crystal & symmetry & system & functional & remark & result \\
\hline
tetragonal Ni$_3$CuAl$_2$(1 0 1) surface & P4/mmm & 8.2 Å thick layer & r2SCAN+rVV10 & doubtful: it includes the strain energy of another functional's geometry & specific surface energy 2.6 J/m^2 \\
InGa2B2P5 & R3m & - & PET-OMAD-S+D3(BJ) (machine-learned potential) & - & ΔE$_f$ -0.1 eV/atom \\
LiLa2FeO6 & R-3 & Cd substituting for Fe, 1 in 4 & HSE06 & not the ground state & computed widest band gap in the vicinity of the Fermi level 0.990 eV; computed highest occupied to lowest unoccupied eigenvalue gap 0.000 eV; cell spin magnetic moment 10 Bohr magnetons; largest local magnetic moment (spin contribution) 2.726 Bohr magnetons \\
Zr3Ta3Al2C4 & P3m1 & neutral Ta vacancy (site 1 of 3), 36-atom cell, from the pure elements & PBEsol & - & formation enthalpy 4.3 eV \\